First-principles data

When monoclinic CuP₂Se₆ [C2/c, monoclinic] is calculated with r2SCAN+rVV10, the ΔEf is 0.0 eV per atom.
We ran DFT-r2SCAN on orthorhombic Sc₂MgPd₂ [Immm, orthorhombic] and found that its spectral extent of optical hyperbolicity is 0.00 eV and its avg. Im ε_inter for λ from 800 to 2500 nm is 34.